First-principles data

According to PBE+D3(BJ), SnZnO2 [P4mm] (remark: doubtful) has a conduction-band effective mass of 0.32 m0.
According to PBEsol, GeSi11 [#156] (remark: doubtful: the gap is so narrow that the bands may be inverted) has a conduction-band effective mass of 0.28 m0.
According to PBE+D3(BJ), ZnMgNBr [#160] (pressurized to 1 GPa) has a conduction-band effective mass of 0.16 m0.
At the r²SCAN level, ordered HfS1.2Se0.8 [#8] ((001)-plane biaxial strain: -2%) (remark: doubtful) shows a conduction-band effective mass of 0.46 m0.
According to GFN1-xTB (tight binding), MoSSe [#8] (-3.6% biaxial strain parallel to (100), zero out-of-plane strain) (remark: doubtful) has a conduction-band effective mass of 0.75 m0.
According to rVV10, PZO [#99] ((100)-plane biaxial strain: +1.2%) has a conduction-band effective mass of 0.34 m0.
According to PBEsol, MnZnO3 [#140] (remark: doubtful: the gap is so narrow that the bands may be inverted) has a conduction-band effective mass of 0.48 m0.
According to AM05+U, Cd2Zn2S3Se [P3m1] has a conduction-band effective mass of 0.15 m0.